First-principles data

Formula	Symmetry	Method	Longest Tl bond length in the first coordination shell [Å]
orthorhombic KTlAu2I4	I222, No. 23	HSE06 hybrid DFT	4.558